DFT results

With PBE+D3(BJ), we obtain for orthorhombic TaWMo₂S₈ [#44] a cell volume per atom of 17.6 A^3/atom.
Calculations on orthorhombic In₂AlP₂Sb [#44] with r²SCAN yield a cell volume per atom of 26.7 A^3/atom.